{"formula": "tetragonal polymorph of Hf₀.₅Zr₀.₅O₂ (P42/nmc) with 6.25% of its cation sites taken by La and 6.25% by Ta", "case": "relaxed lattice parameters and positions (zero stress), one Hf₁₄Zr₁₄La₂Ta₂O₆₄ SQS, no configurational averaging", "xc": "r2SCAN+rVV10", "⟨Z*⟩ of La [e]": 4.27, "⟨Z*⟩ of Hf [e]": 5.30, "⟨Z*⟩ of Zr [e]": 5.41, "⟨Z*⟩ of Ta [e]": 6.10, "⟨Z*⟩ of O [e]": -2.67}
{"formula": "P42/nmc ZrO₂ containing 6.25 cation% La, 6.25 cation% Al and compensating vacancies on 3.12% of O sites", "case": "relaxed lattice parameters and positions (zero stress), one Zr₂₈La₂Al₂O₆₂ SQS, no configurational averaging", "xc": "r2SCAN+rVV10", "remark": "the tetragonal cell is distorted, and is tetragonal only on average", "⟨Z*⟩ of La [e]": 4.27, "⟨Z*⟩ of Zr [e]": 5.34, "⟨Z*⟩ of Al [e]": 3.10, "⟨Z*⟩ of O [e]": -2.65}
{"formula": "tetragonal (P42/nmc) ZrO2 with La on 6.25% of the cation sites and compensating vacancies on 1.56% of the O sites", "case": "clamped to the polar phase's (111) plane at +2% biaxial strain, in its own lowest orientation, one quasi-random Zr30La2O63 cell", "xc": "r2SCAN+rVV10", "remark": "the tetragonal cell is distorted, and is tetragonal only on average", "⟨Z*⟩ of La [e]": 4.25, "⟨Z*⟩ of Zr [e]": 5.37, "⟨Z*⟩ of O [e]": -2.69}
{"formula": "t-phase ZrO₂ (P42/nmc) with 12.5 cation % La filled layer by layer into adjacent cation planes stacked along [010] of the polar phase and compensating vacancies at 3.12% of the O positions", "case": "σ = 0, Zr₂₈La₄O₆₂ supercell", "xc": "r2SCAN+rVV10", "remark": "the tetragonal cell is distorted, and is tetragonal only on average", "⟨Z*⟩ of La [e]": 4.26, "⟨Z*⟩ of Zr [e]": 5.36, "⟨Z*⟩ of O [e]": -2.70}